hexagonal Mn3Ge [P63/mmc], +1.5% uniaxial strain along [0001] by r²SCAN (remark: doubtful) -> spin polarisation near the Fermi level -33.81 %
Ca₂IrInO₆ (calcium iridium indium oxide) [#12] by r²SCAN (remark: doubtful: two programs disagree under PBEsol) -> spin polarisation near the Fermi level -99.91 %
intermetallic PrNi₅ [#191] by MGGAC -> spin polarisation near the Fermi level -42.47 %, largest spin moment on one atom 1.842 μB
intermetallic Hf₃FeIr₂ [#123], under biaxial strain of -1.2% in the (001) plane by r²SCAN -> spin polarisation near the Fermi level 45.59 %, largest spin moment on one atom 1.641 μB, energy relative to the unstrained cell 4.897 meV/atom, mean in-plane stress, positive in tension -3.942 GPa